Simulation summary

Formula & Space group & Case & Method & Remark & Result \\
\hline
Ga$_{3}$InP$_{3}$As & Amm2 & - & GFN1-xTB (tight binding) & - & lowest optical phonon frequency at Γ (imaginary shown as negative) 49.37 cm-1 \\
Pb$_{2}$TlCsCl$_{6}$ & R3 & - & HSE & - & theoretical minimum direct band gap 3.534 eV \\
Rh$_{3}$LuB$_{2}$ & P6/mmm & - & r²SCAN & - & formation energy -0.77 eV/atom \\
HfLiRbF$_{6}$ & P312 & - & r²SCAN & without LO-TO splitting & top zone-centre optical mode 588 cm-1 \\
Al$_{3}$AuCa$_{3}$Si$_{2}$ & P$\bar{6}$2m & - & GGA-PBEsol & doubtful & basal-plane resistivity due to electron-phonon scattering at 300 K 76.52 μΩ-cm; c-axis ρ$_{e}$-ph at 300 K 77.04 μΩ-cm; e-ph coupling constant 0.279; mean free path l$_{e}$ of conduction electrons at 300 K 18.46 nm \\
Ag$_{2}$MgGeS$_{4}$ & I$\bar{4}$ & - & PET-OMAD-S (machine-learned potential) & - & compression modulus 62 GPa \\
Al$_{4}$Se$_{3}$S$_{2}$ & C2/m & on the lattice of In4Se3S2 & GGA-PBEsol & - & density of electronic states g(E) within roughly 0.2 eV on either side of the Fermi level 0.272 states/eV per atom \\
InIrS & Pmn2$_{1}$ & - & GGA-PBEsol & - & volume per atom 17.9 Å³/atom \\
MgCuAl & P-62m & - & PET-OMat-S (machine-learned potential) & - & volume per atom 16.4 Å³/atom \\
AgScBaTe$_{2}$Se & Cmcm & - & GGA-PBEsol & - & volume per atom 27.4 Å³/atom \\
InAuNiSn & P3m1 & - & optB88-vdW & - & formation energy -0.20 eV/atom \\
Ag$_{4}$CaP$_{2}$ & Cmmm & -0.8% biaxial strain in the (001) plane & r²SCAN+D3(BJ)-ATM & - & density of electronic states g(E) within roughly 0.2 eV on either side of the Fermi level 0.233 states/eV per atom; energy relative to the unstrained structure 0.994 meV/atom; mean biaxial stress (tension positive) -1.105 GPa \\
Ga$_{5}$N$_{3}$As$_{2}$ & R3m & +2% biaxial strain in the (10-10) plane, other dimensions held & GGA-PBEsol & - & energy relative to the unstrained structure 10.06 meV/atom; mean biaxial stress (tension positive) 5.005 GPa \\
PtCoSi$_{4}$ & P4/mmm & - & HISS & doubtful: the cell and its end members may not have kept one structure & excess enthalpy over a mechanical mixture of Fm$\bar{3}$m CoSi$_{2}$ and Fm$\bar{3}$m PtSi$_{2}$ -27.25 meV/atom \\
Sn$_{3}$AgAu$_{4}$ & Pmm2 & - & GGA-PBEsol & - & volume per atom 21.7 Å³/atom \\
In$_{2}$SnTe$_{4}$ & R$\bar{3}$m & - & r²SCAN+rVV10 & - & calculated density 6.452 g/cm³; mean distance to the closest neighbouring atom 2.970 angstrom; cell length a 4.299 angstrom; c 41.42 angstrom; average distance from the In site to its 6 nearest neighbors 3.030 angstrom \\
MgHg3S4 & I-42m & - & GGA-PBEsol & - & Debye temperature from elastic wave velocities 183.7 K \\
ordered GaTe$_{0.25}$Se$_{0.25}$S$_{0.5}$ & #8 & - & SCAN & doubtful: it includes the strain energy of another functional's geometry & formation energy -0.58 eV/atom \\
CoCr$_{2}$ & Fd$\bar{3}$m & - & LDA (VWN) & - & density of electronic states g(E) within roughly 0.2 eV on either side of the Fermi level 1.091 states/eV per atom \\
GaAgSc & P$\bar{6}$m2 & - & DFT-LDA & without LO-TO splitting & top zone-centre optical mode 224 cm-1 \\
Al$_{6}$Ga$_{2}$Ni & P$\bar{6}$2m & - & GGA-PBEsol & - & compression modulus 89 GPa \\
CaB2SiO6 & R-3 & - & RS-DDH & - & theoretical bandgap energy 9.42 eV \\
Sr3V2O8 & R-3m & -3.6% biaxial strain in the (0001) plane, other dimensions held & r²SCAN & - & energy relative to the unstrained structure 22.92 meV/atom; mean biaxial stress (tension positive) -7.926 GPa \\
Zr2TiRh & P4/mmm & - & AM05 & - & density of electronic states g(E) within roughly 0.2 eV on either side of the Fermi level 1.315 states/eV per atom; avg. Fermi velocity v$_{F}$ 2.649 10⁵ m/s \\